Computed values

freestanding (110)-oriented tetragonal HfO₂ (P42/nmc) thin film with a thickness of 6 cation layers, hkl in the 3.6 × 3.6 × 5.2 Å cell setting, O → 2 F substitution at a coverage of 1 per 26 Å² on each surface; r2SCAN+rVV10 (remark: not checked against measurements; it may have no barrier to the lower form; only metastable); average cation Bader charge in cation layer 1 (counted from the surface with the higher vacuum level): 2.67 e; average cation Bader charge in cation layer 2 (counted from the surface with the higher vacuum level): 2.67 e; average cation Bader charge in cation layer 3 (counted from the surface with the higher vacuum level): 2.66 e; average cation Bader charge in cation layer 4 (counted from the surface with the higher vacuum level): 2.67 e; average cation Bader charge in cation layer 5 (counted from the surface with the higher vacuum level): 2.67 e; average cation Bader charge in cation layer 6 (counted from the surface with the higher vacuum level): 2.68 e
free-standing (011) slab of polar orthorhombic (Pca21) Hf₀.₅Zr₀.₅O₂ with 6 cation layers, polar along c, Hf and Zr ordered in alternate layers, positive face with 3 adsorbed H₂O minus 1 H⁺, negative face with 3 adsorbed H₂O plus 1 H⁺, all per 37 Å²; r2SCAN+rVV10 (remark: not checked against measurements); ⟨q_Bader⟩ of cations in cation layer 1 (numbered from the surface that P points to): 2.67 e; ⟨q_Bader⟩ of cations in cation layer 2 (numbered from the surface that P points to): 2.68 e; ⟨q_Bader⟩ of cations in cation layer 3 (numbered from the surface that P points to): 2.67 e; ⟨q_Bader⟩ of cations in cation layer 4 (numbered from the surface that P points to): 2.67 e; ⟨q_Bader⟩ of cations in cation layer 5 (numbered from the surface that P points to): 2.68 e; ⟨q_Bader⟩ of cations in cation layer 6 (numbered from the surface that P points to): 2.66 e